Computed values

gas-phase dissociation AlH(OSiMe3)⁻ → AlH + OSiMe3⁻
functional: ωB97M-V//ωB97X-D3(BJ)
remark: not checked against measurements
dissociation energy at 0 K: 2.51 eV